compound & case & theory & remark & result \\
\hline
reaction MoH2Cp2* + O* → MoH2(cyclo[CCHCHCHCH])(Cp)* + OH* on Mo(110) precovered with 11.4 O per nm² & 1.75 nm² cell & harmonic transition-state theory on rev-vdW-DF2 & this method missed its lab check on clean surfaces' barriers; an adsorbate's ring lies on the surface, and has nearly left its metal; the layer rearranges into a lower form than its reference; the layer has a lower arrangement that the search missed; the barrier may be far too high, as the path may not begin at the reactant's lowest pose; the layer rearranges into a higher form than its reference, and a lower one may exist; may be too fast, as any rise to the separated fragments isn't counted & log10(k$_f$/s⁻¹) at 200 °C, per site at unit coverages -3.9; log10(k$_f$/s⁻¹) at 300 °C, per site at unit coverages -0.8; log10(k$_f$/s⁻¹) at 400 °C, per site at unit coverages 1.4 \\
reaction Ir(Me-amd)(CO)2* → Ir(Me-amd)(CO)* + CO* on Ir(111) precovered with 1.9 Me-amd per nm² & 1.61 nm² cell, Me-amd: N,N'-dimethylacetamidinate & harmonic transition-state theory on rev-vdW-DF2 & this method missed its lab check on clean surfaces' barriers; may be too fast, as any rise to the separated fragments isn't counted & log10 of the forward rate coefficient in s⁻¹ at 200 °C 10.8; log10 of the forward rate coefficient in s⁻¹ at 300 °C 11.1; log10 of the forward rate coefficient in s⁻¹ at 400 °C 11.3; log10 of the reactive sticking coefficient at 300 °C, neglecting site blocking by the layer 0.0 \\
BH$_3$* + F* → BH$_2$* + HF* on Rh(111) predosed to 11.9 F per nm² & 1.01 nm² cell & harmonic transition-state theory on r2SCAN+rVV10//rev-vdW-DF2 & the same calculation in rev-vdW-DF2 missed its lab check on clean surfaces' barriers; only an estimate, as no saddle converged; the slab's lower magnetic state isn't used & log10(k$_f$/s⁻¹) at 200 °C, per site at unit coverages 7.7; log10(k$_f$/s⁻¹) at 300 °C, per site at unit coverages 8.7; log10(k$_f$/s⁻¹) at 400 °C, per site at unit coverages 9.4 \\
reaction Al(Cp)* → Al* + (Cp)* on Al/Cu-terminated η2-CuAl(001) (axes b < c < a) & - & harmonic transition-state theory on rev-vdW-DF2 & this method missed its lab check on barriers; only an estimate, as no saddle converged & log10 of the forward rate coefficient in s⁻¹ at 200 °C 11.4; log10 of the forward rate coefficient in s⁻¹ at 300 °C 11.4; log10 of the forward rate coefficient in s⁻¹ at 400 °C 11.5; log10 of the reverse rate constant in s⁻¹ at 300 °C, per site at unit coverages 7.9; log10 of the reactive sticking probability at 300 °C 0.0 \\
reaction Co(CH3CH(CH3)NCHCNCH(CH3)CH3)(iPr-dad)* → Co(iPr-dad)* + CH3CH(CH3)NCHCNCH(CH3)CH3* on Co/Si-terminated CoSi2(110) & iPr-dad: 1,4-diisopropyl-1,4-diazabutadiene & harmonic transition-state theory on optB88-vdW//rev-vdW-DF2 & the same calculation in rev-vdW-DF2 missed its lab check on barriers & log10 of the forward rate coefficient in s⁻¹ at 200 °C 3.0; log10 of the forward rate coefficient in s⁻¹ at 300 °C 4.7; log10 of the forward rate coefficient in s⁻¹ at 400 °C 5.9; log10 of the reverse rate constant in s⁻¹ at 300 °C, per site at unit coverages -12.8 \\
reaction AlH(hfac)* → Al(hfac)* + H* on Al/Cu-terminated θ-CuAl2(101) & hfac: hexafluoroacetylacetonate & harmonic transition-state theory on rev-vdW-DF2 & this method missed its lab check on barriers & log10 of the forward rate coefficient in s⁻¹ at 200 °C 5.8; log10 of the forward rate coefficient in s⁻¹ at 300 °C 7.1; log10 of the forward rate coefficient in s⁻¹ at 400 °C 8.0; log10 of the reverse rate constant in s⁻¹ at 300 °C, per site at unit coverages 8.1 \\
the reaction CCHCHCCHC* → CHCHCCHC* + C* on Mo/Si-terminated tetragonal MoSi2(110) & - & harmonic transition-state theory on optB88-vdW//rev-vdW-DF2 & the same calculation in rev-vdW-DF2 missed its lab check on barriers; the barrier may be too low, as DFT didn't follow the whole path & log10 of the forward rate coefficient in s⁻¹ at 200 °C -2.7; log10 of the forward rate coefficient in s⁻¹ at 300 °C 0.0; log10 of the forward rate coefficient in s⁻¹ at 400 °C 2.0; log10 of the reverse rate constant in s⁻¹ at 300 °C, per site at unit coverages 3.7 \\
CH$_3$OH* → CH$_3$O* + H* on Si-terminated ZrSi$_2$(021) (c < a < b) & - & harmonic transition-state theory on rev-vdW-DF2 & this method missed its lab check on barriers & log10 of the forward rate coefficient in s⁻¹ at 200 °C 10.9; log10 of the forward rate coefficient in s⁻¹ at 300 °C 11.3; log10 of the forward rate coefficient in s⁻¹ at 400 °C 11.6; log10 of the reverse rate constant in s⁻¹ at 300 °C, per site at unit coverages -2.3; log10 of the reactive sticking probability at 300 °C 0.0 \\
reaction Ni(CH2CHCH2)(Cp)* → Ni(Cp)* + CH2CHCH2* on Ni-terminated δ-Ni2Si(100) (axes b < a < c) precovered with 13.4 Si per nm² & 1.05 nm² cell & harmonic transition-state theory on rev-vdW-DF2 & this method missed its lab check on clean surfaces' barriers; the surface itself rearranges; may be too fast, as any rise to the separated fragments isn't counted & log10 of the forward rate coefficient in s⁻¹ at 200 °C 12.2; log10 of the forward rate coefficient in s⁻¹ at 300 °C 12.4; log10 of the forward rate coefficient in s⁻¹ at 400 °C 12.6; log10 of the reactive sticking probability at 300 °C 0.0 \\
the reaction Ni(Me-amd)2* + H* → Ni(Me-amd)* + HMe-amd* on Ni/Si-terminated NiSi(010) (axes b < a < c) & HMe-amd: N,N'-dimethylacetamidine, Me-amd: N,N'-dimethylacetamidinate & harmonic transition-state theory on RPBE//rev-vdW-DF2 & the surface itself rearranges; may include a sideways shift of the top layer, which this method favours; only an estimate, as no saddle converged & log10(k$_f$/s⁻¹) at 200 °C, per site at unit coverages 5.1; log10(k$_f$/s⁻¹) at 300 °C, per site at unit coverages 6.6; log10(k$_f$/s⁻¹) at 400 °C, per site at unit coverages 7.6 \\
reaction CoCp(CO)2* → Co(CO)2* + (Cp)* on Co/Si-terminated CoSi(100) precovered with 5.1 I per nm² & 1.56 nm² cell & harmonic transition-state theory on RPBE//rev-vdW-DF2 & DFT didn't follow the whole path; may be too fast, as any rise to the separated fragments isn't counted; the reactant is unbound in this method, so this means little & log10 of the forward rate coefficient in s⁻¹ at 200 °C -2.5; log10 of the forward rate coefficient in s⁻¹ at 300 °C 0.2; log10 of the forward rate coefficient in s⁻¹ at 400 °C 2.2 \\
loss of one F atom from adsorbed Al(C$_2$H$_5$)$_3$F to the Al/Ru-terminated RuAl(110) surface, leaving Al(C$_2$H$_5$)$_3$* and F* & - & harmonic transition-state theory on rev-vdW-DF2 & this method missed its lab check on barriers; a bond is so stretched that an adsorbate may be little more than its pieces & log10 of the forward rate coefficient in s⁻¹ at 200 °C 9.6; log10 of the forward rate coefficient in s⁻¹ at 300 °C 10.2; log10 of the forward rate coefficient in s⁻¹ at 400 °C 10.6 \\